Compound & Symmetry & System & Method & Remark & Result \\
\hline
NiAl7 & Fm-3m & - & r²SCAN & - & density of states within about 0.4 eV of the Fermi level 0.409 states/eV per atom \\
MgZn4 & C2/m & neutral vacancy on the Mg sublattice (VMg), in the zinc-rich limit, using a cell of 30 atoms & GGA-PBEsol & doubtful & formation energy 0.76 eV \\
MgBiS2Br(100) slab & C2/m & 12.6 Å thin film & HSE & - & electron affinity 3.72 eV \\
SrCuGe & P-6m2 & - & r2SCAN+rVV10 & doubtful & density of states within about 0.4 eV of the Fermi level 0.515 states/eV per atom \\
Zr4GeC2As & - & (11-20)-oriented slab, thickness of about 8 Å, with substitution of the outermost Zr by Sc & r²SCAN & - & computed band gap 0.00 eV \\
BiIn3S6 & P21/m & (010) surface, 5.8 Å film & HISS+SOC & - & computed band gap 1.77 eV \\
VAlF5(001) slab & Immm & 3.8 Å thin film & HSE & - & computed band gap 3.31 eV \\
W3CoB3 & Cmcm & neutral B self-interstitial (B_i), calculated in a cell of 42 atoms & GGA-PBEsol & - & density of states within about 0.4 eV of the Fermi level 0.388 states/eV per atom \\